{"formula": "HI surface species on a RuAl(100) slab with aluminum termination", "xc": "detailed balance with unit sticking on r2SCAN+rVV10//rev-vdW-DF2", "remark": "the same calculation in rev-vdW-DF2 missed its lab check on binding energies", "log10 of the desorption rate constant in s⁻¹ (200 °C)": 11.3, "log10 of the desorption rate constant in s⁻¹ (300 °C)": 11.8, "log10 of the desorption rate constant in s⁻¹ (400 °C)": 12.1}